First-principles data

TiNb2MoB4C2 (space group R3m) was studied in PBEsol, where its ΔE_f equals -0.67 eV per atom. ZrSiP (space group P4/nmm) was studied in r2SCAN, where its ΔE_f equals -0.87 eV per atom. Ba2BiAlTe3Se2 (space group P21/c) was studied in r2SCAN, where its ΔE_f equals -1.34 eV per atom. BeZnP4 (space group C2221) was studied in r2SCANh, where its ΔE_f equals -0.35 eV per atom.